Computed values

When tetragonal AlAuMo in #107 is calculated with PET-OMAD-S (machine-learned potential), the second-order elastic constant C$_{44}$ is 52.99 GPa, the ν (Hill average) is 0.375, the longitudinal sound speed in the polycrystalline material is 4.567 km s⁻¹, the transverse wave speed c$_{T}$ in a polycrystalline solid is 2.040 km s⁻¹ and the θ$_{D}$ from the mean sound velocity is 275.1 K.
We ran SevenNet-0 (machine-learned potential) on hexagonal Mn$_{2}$CSb in #194 (remark: doubtful: it relaxed to a cell whose proportions differ from the given one's by over 8%) and found that its second-order elastic constant C$_{44}$ is 12.55 GPa, its ν (Hill average) is 0.413, its longitudinal sound speed in the polycrystalline material is 4.510 km s⁻¹, its transverse wave speed c$_{T}$ in a polycrystalline solid is 1.738 km s⁻¹ and its θ$_{D}$ from the mean sound velocity is 255.6 K.
When KBeP in P-6m2 is calculated with PET-MAD-S 1.6 (machine-learned potential), the second-order elastic constant C$_{44}$ is 22.72 GPa, the ν (Hill average) is 0.192, the longitudinal sound speed in the polycrystalline material is 6.909 km s⁻¹, the transverse wave speed c$_{T}$ in a polycrystalline solid is 4.266 km s⁻¹ and the θ$_{D}$ from the mean sound velocity is 510.0 K.
When tetragonal Ta$_{2}$HfN in #129 is calculated with PET-OMat-S (machine-learned potential), the second-order elastic constant C$_{44}$ is 89.55 GPa, the ν (Hill average) is 0.321, the longitudinal sound speed in the polycrystalline material is 4.564 km s⁻¹, the transverse wave speed c$_{T}$ in a polycrystalline solid is 2.341 km s⁻¹ and the θ$_{D}$ from the mean sound velocity is 315.1 K.
We ran PET-OMat-S (machine-learned potential) on tetragonal Sr$_{3}$CaS$_{4}$ in #123 and found that its second-order elastic constant C$_{44}$ is 27.43 GPa, its ν (Hill average) is 0.227, its longitudinal sound speed in the polycrystalline material is 5.323 km s⁻¹, its transverse wave speed c$_{T}$ in a polycrystalline solid is 3.163 km s⁻¹ and its θ$_{D}$ from the mean sound velocity is 348.4 K.
When Sn4SSeTe2 in R-3m is calculated with LDA, the second-order elastic constant C$_{44}$ is 53.94 GPa, the ν (Hill average) is 0.242, the longitudinal sound speed in the polycrystalline material is 3.959 km s⁻¹, the transverse wave speed c$_{T}$ in a polycrystalline solid is 2.310 km s⁻¹ and the θ$_{D}$ from the mean sound velocity is 253.5 K.
When rhombohedral Lu$_{4}$Ca$_{3}$O$_{9}$ in #155 is calculated with MACE-MPA-0+D3(BJ) (machine-learned potential), the second-order elastic constant C$_{44}$ is 45.51 GPa, the ν (Hill average) is 0.301, the longitudinal sound speed in the polycrystalline material is 5.363 km s⁻¹, the transverse wave speed c$_{T}$ in a polycrystalline solid is 2.863 km s⁻¹ and the θ$_{D}$ from the mean sound velocity is 393.0 K.
When tetragonal AgHf$_{5}$ in #123 is calculated with MACE-MPA-0 (machine-learned potential), the second-order elastic constant C$_{44}$ is 59.36 GPa, the ν (Hill average) is 0.342, the longitudinal sound speed in the polycrystalline material is 3.588 km s⁻¹, the transverse wave speed c$_{T}$ in a polycrystalline solid is 1.760 km s⁻¹ and the θ$_{D}$ from the mean sound velocity is 211.9 K.